crystal; symmetry; case; theory; remark; result
Sc3Co(021) slab; Cmcm, No. 63; without spin polarization; r²SCAN; -; surface energy 1.21 J/m²
BaInBi; Pnma, No. 62; neutral In monovacancy, In-rich conditions; r2SCAN+rVV10; -; formation energy 0.93 eV
Sr16AlRh7Ta8O48; I4/m; (101) surface; r²SCAN; may be polar; surface energy 1.76 J/m²
Ba5Ga6O14; Cmc2_1, No. 36; -; r²SCAN; -; electronic permittivity by r2SCAN 3.42
Hf2N; Pnnm; no spin; r2SCAN+rVV10; -; "density 13.51 g/cm³; cohesive energy 7.47 eV/atom; states at Fermi level 0.372 per eV per atom"
Fe3AuN(211) slab; Pm-3m, No. 221; -; r²SCAN; -; surface energy 1.85 J/m²
Ni3In; P63/mmc; -; r2SCAN+rVV10; -; magnetic moment 0.00 μB per atom
Y2Ta3Si4; Pnma; -; r²SCAN; -; magnetic moment 0.00 μB per atom
Ni2HfSb(10-11) slab; P6_3/mmc, No. 194; without spin polarization; r²SCAN; -; surface energy 1.76 J/m²
Rh6CuAl5(132) slab; Cmmm, No. 65; -; r²SCAN; -; work function 4.76 eV
VCuAl2(221) slab; P4/mmm, No. 123; -; r2SCAN+rVV10; -; surface energy 2.18 J/m²
Cu6NbO8; I422, No. 97; neutral O monovacancy, O-rich conditions; r²SCAN; -; formation energy 1.33 eV
Sr2PdGa; Amm2, No. 38; -; r2SCAN+rVV10; -; calculated band gap 0.00 eV
Li6ZnGa2; R-3m, No. 166; -; r²SCAN; -; magnetic moment 0.00 μB per atom
NdTaO4; P2/c; (010) surface; r²SCAN; -; "adsorption energy of H2O on a metal or metalloid ion -1.04 eV; adsorption energy of NH3 on a metal or metalloid ion -0.98 eV; adsorption energy of H2O on a metal or metalloid ion less that of NH3 -0.06 eV"
Zr3Si; P4_2/n, No. 86; -; RPBE; −1.17 eV on another face; adsorption energy of H by RPBE -0.94 eV